DFT results

Formula, Space group, Case, Method, Remark, "Initial-state chemical shift of the phosphorus 2p binding energy for one atom 3.9 Å from the centre of the defect, referenced to the perfect lattice [eV]", "Initial-state chemical shift of the phosphorus 2p binding energy for one atom 4.7 Å from the centre of the defect, referenced to the perfect lattice [eV]", "Initial-state chemical shift of the In 3d binding energy with respect to the defect-free host, averaged over 2 atoms located 5.3 Å from the center of the defect [eV]", "Initial-state chemical shift of the In 3d binding energy with respect to the defect-free host, averaged over 2 atoms located 5.7 Å from the center of the defect [eV]", "Initial-state chemical shift of the indium 3d binding energy for one atom 5.9 Å from the centre of the defect, referenced to the perfect lattice [eV]", "Initial-state chemical shift of the indium 3d binding energy for one atom 6.6 Å from the centre of the defect, referenced to the perfect lattice [eV]"
zinc-blende InP, F-43m, "Be on In's site next to P on In's site, charge -1", DFT-r2SCAN, "such values missed their lab check, which had only other elements; one k-point can split like atoms by about 0.3 eV", -0.40, -0.85, -0.26, -0.42, -0.25, -0.54